amorphous SiO2 with 4.1 OH per nm², reaction O-H* + O-TaCl4* → (O)2TaCl3* + HCl (later ligand exchange; following O-H* + TaCl5 → O-TaCl4* + HCl; the grafted Ta is bonded to one O and one OH of the surface), 1.45 nm² cell by RPBE//r2SCAN+rVV10 (remark: not checked against measurements; one patch of a glass that a learned potential made) -> reaction energy with products at infinite separation 0.09 eV, energy of reaction to the separated products, best of the sites examined 0.09 eV, reaction energy with products still adsorbed 0.23 eV, desorption energy E_des (gaseous product) -0.14 eV
the reaction SiH2SiH2* → 2 SiH2* on Co/Si-terminated CoSi(100) by optB88-vdW//rev-vdW-DF2 (remark: not checked against measurements) -> ΔE of reaction with adsorbates at infinite separation 0.34 eV
the reaction IrCp(CO)2* + O* → Ir(cyclo[CCHCHCHCH])(CO)2* + OH* on Ir(111) by rev-vdW-DF2 (remark: this method puts whole depositions too far uphill) -> ΔE of reaction with adsorbates at infinite separation -0.08 eV
amorphous-like RuO₂ layer on Ru(0001) with 3.8 surface OH per nm² (modelling Ru's native oxide), reaction Ru(tmm)(CO)3 → C7H5O3Ru* + H* (by C-H scission; Ru(tmm)(CO)3 = tricarbonyl(trimethylenemethane)ruthenium), 1.57 nm² cell by optB88-vdW//r2SCAN+rVV10 (remark: not checked against measurements; its electronic state is in doubt; one patch of a glass that a learned potential made) -> adsorbed-product state energy with respect to the isolated reactants -0.07 eV
H-passivated Si(100)-2×1 with each dimer atom bonded to one H, reaction Si-H* + SiH4 → Si-SiH3* + H2, 1.18 nm² cell by rev-vdW-DF2//r2SCAN+rVV10 (remark: not checked against measurements) -> adsorbed-product state energy with respect to the isolated reactants -0.24 eV, ΔE, separated reactants → separated products -0.21 eV, desorption energy E_des of the gas-phase product 0.03 eV
pristine Mo(110), reaction phenol → OPh* + H* (by O-H scission), 1.12 nm² cell by optB88-vdW//r2SCAN+rVV10 (remark: not checked against measurements) -> energy change from isolated reactants to adsorbed products, surface annealed -3.63 eV
reaction SiOCH(CH2N(CH3)2)(CH3)* → dmap* + Si* on Cu(111), dmap: 1-dimethylamino-2-propoxide by r2SCAN+rVV10//rev-vdW-DF2 (remark: not checked against measurements) -> ΔE of reaction with adsorbates at infinite separation 0.60 eV
reaction Ru(acac)(CO)* → Ru(CO)* + acac* on Al-terminated RuAl(100), acac: acetylacetonate by r2SCAN+rVV10//rev-vdW-DF2 (remark: this method puts whole depositions too far uphill) -> ΔE of reaction with adsorbates at infinite separation 0.88 eV
surface reaction cyclo[C(CH₂CH₃)CH₂CH₂CH₂CH₂](ads) → cyclo[C(CH₂CH₃)CH₂CH₂CH₂CH](ads) + H(ads) on Ru(101̄5) by rev-vdW-DF2 (remark: not checked against measurements) -> ΔE of reaction with adsorbates at infinite separation -0.78 eV
reaction ScCpCl* → ScCl* + (Cp)* on Sc/Si-terminated ScSi(010) (axes c < a < b) by RPBE//rev-vdW-DF2 (remark: this method puts whole depositions too far uphill; the program warned about an electronic state) -> ΔE of reaction with adsorbates at infinite separation 0.96 eV
reaction cyclo[CCHCHCHCH]* → CHCHCHCHC* on Ni/Si-terminated NiSi(010) (axes b < a < c) by r2SCAN+rVV10//rev-vdW-DF2 (remark: not checked against measurements; the surface itself rearranges) -> ΔE of reaction with adsorbates at infinite separation -0.38 eV
the reaction Ti(NH3)Cl2* → Ti(NH2)Cl2* + H* on N/Ti-terminated TiN(100) by optB88-vdW//rev-vdW-DF2 (remark: this method puts whole depositions too far uphill) -> ΔE of reaction with adsorbates at infinite separation -0.40 eV